Calculated properties

Calculations on CdMgZnS3 (Cc) with HISS (remark: doubtful: it includes the strain energy of another functional's geometry) yield an alloy formation enthalpy from the Cc parent compounds CdZn$_{2}$S$_{3}$ and CdMg$_{2}$S$_{3}$ of 2.869 meV atom⁻¹.